Task: estimate the r2SCAN result for Ni2FeAl (I4/mmm).
Answer: CIE 1976 lightness 78, CIE a* -3, CIE 1976 b* coordinate -6 and chroma in the CIE L*a*b* colour space 6

Task: estimate the r2SCAN result for Zr2NiSiP (P63/mmc).
Answer: CIE 1976 lightness 73, CIE a* 2, CIE 1976 b* coordinate 3 and chroma in the CIE L*a*b* colour space 4